Calculated properties

DFT (PBEsol) run on Rb2K2LiAgAs2 (space group P-1) finished: me* = 0.24 m_0
DFT (PBEsol) run on triclinic Cu2SrBaO3 (space group P-1, #2) finished: me* = 0.82 m_0
MGGAC run on CdI2-type CaI2 (space group P-3m1, #164), ultrathin sheet, 2 layers thick finished: me* = 0.62 m_0
AK13 run on cubic Sr4LiB3N6 (space group Im-3m, #229) finished: me* = 0.54 m_0
r2SCAN meta-GGA run on orthorhombic YAcSr2O4I2 (space group Amm2, #38) finished: me* = 0.58 m_0
r2SCAN+D3(BJ) run on HfTeSe4 (space group P2/m), sheet, 3 layers finished: me* = 0.17 m_0
r2SCAN+D3(BJ) run on monoclinic W5S7Se3 (space group Cm, #8) (remark: doubtful) finished: me* = 0.56 m_0
r2SCAN+rVV10 run on PdSeO3 (space group C2/m), sheet, 2 layers finished: me* = 1.06 m_0
DFT (PBEsol) run on tetragonal MnCuCs2I6 (space group I4/mmm, #139) (remark: doubtful: the gap is so narrow that the bands may be inverted) finished: me* = 0.25 m_0
DFT-LDA run on Na2LaSbTe2S2 (space group P2/m) finished: me* = 0.20 m_0
DFT-LDA run on WSSe (space group Pm) finished: me* = 0.52 m_0
rev-vdW-DF2 run on monoclinic RhSeI (space group P21/m, #11) (remark: doubtful) finished: me* = 0.32 m_0
DFT (PBEsol) run on rhombohedral InLi2RbCl6 (space group R-3, #148) finished: me* = 0.77 m_0
r2SCAN+D3(BJ) run on triclinic GaAuBrI3 (space group P1, #1) (remark: doubtful) finished: me* = 0.43 m_0
DFT (PBEsol) run on orthorhombic Zn2Ca2SrBaN4 (space group Amm2, #38) (remark: doubtful) finished: me* = 0.36 m_0
HISS run on cubic NaKRbSb (space group F-43m, #216) finished: me* = 0.14 m_0